* Ag7Cu2 (P-1): HISS density of states within about 0.2 eV of the Fermi level 0.202 states/eV per atom
* CuPd2Sc3(10-10) surface (P-3m1), 11.9 Å film: HSE06 (remark: doubtful: it includes the strain energy of another functional's geometry) surface energy 1.4 J/m2
* Ni4S (P-421c): PET-OMat-S (machine-learned potential) formation energy -0.1 eV/atom
* BaGa2Pt2Sr(11-20) surface (P-3m1), 4.4 Å film: HSE06 (remark: doubtful) density of states within about 0.2 eV of the Fermi level 0.352 states/eV per atom
* Ba2In5Al3 (C222): optB88-vdW density of states within about 0.4 eV of the Fermi level 0.294 states/eV per atom
* U2Co2Al (P4/mbm), (100) surface, 10.5 Å film: PET-OMat-S (machine-learned potential) surface energy 1.9 J/m2
* Ca3Pt4Si2 (C2/m), Ga(Si) center, 1 in 6: HSE12s density of states within about 0.4 eV of the Fermi level 0.381 states/eV per atom
* CCoFeGe2La2(0 1 0) surface (Cm), 4.0 Å film: r2SCAN (remark: doubtful) computed band gap 0.0 eV
* CrN2W (Cm), Cu(Cr) center, 1 in 8: PBEsol density of states within about 0.4 eV of the Fermi level 0.410 states/eV per atom, spin polarisation near the Fermi level -2.75 %, net spin moment of the cell 2.536 μB, largest spin moment on one atom 2.190 μB
* tungsten, Pt(W) center, 1 in 32: SOGGA11 (remark: doubtful: it includes the strain energy of another functional's geometry) substitution energy 0.7 eV
* Bi2Cs5Cu (R-3m), neutral V(Cs) center (14-fold site), 32-atom cell, from the pure elements: r2SCAN formation energy 0.7 eV
* TaRhP (P31m), neutral C interstitial, 27-atom cell, from the pure elements: HSE06 (remark: doubtful: it includes the strain energy of another functional's geometry) formation energy 2.0 eV
* GaIn7S2Se6 (P3m1), neutral S(i) center, 48-atom cell, from the pure elements: r2SCAN+D3(BJ) formation energy 0.9 eV
* MnRhCoGa (F-43m), (110) surface, 8.2 Å film: PBEsol mean distance to the nearest neighbour 2.458 Å, distance between the film's outermost nuclei 6.420 Å, shortest distance between two atoms 2.370 Å
* AuIn2NiPd (P3m1): PBEsol (remark: without LO-TO splitting) highest zone-center phonon 228 cm-1
* Ba2S3Sr(10-10) surface (P-3m1), 3.8 Å film: r2SCAN surface energy 0.8 J/m2
* S4SnZn2 (P-42m): HSE06 median energy of the optical transitions 7.236 eV
* VPt3 (P21/m), (001) surface, 8.9 Å film: r2SCAN+rVV10 (remark: doubtful) density of states within about 0.2 eV of the Fermi level 0.876 states/eV per atom, spin polarisation near the Fermi level 21.41 %, largest spin moment on one atom 1.583 μB
* Ru4Ti3W(11-20) surface (R-3m), 6.5 Å film: HSE06 work function 4.7 eV
* NbRuP (Pnma), (001) surface, 14.3 Å film: LDA work function 4.0 eV
* O8TiV3 (Pm), neutral v(V) center (site 1 of 3), 24-atom cell, from the pure elements: r2SCAN formation energy 5.6 eV
* Al4IrPd3 (R3), Ag(Ir) center, 1 in 4: MS-PBEl density of states within about 0.4 eV of the Fermi level 0.333 states/eV per atom
* CaMgPd(0 1 0) surface (Pnma), 8.6 Å film: PBEsol work function 3.3 eV
* Cd2Cs2OSe2(0 1 0) surface (C2/m), 6.5 Å film: HISS+SOC computed smallest direct gap 2.869 eV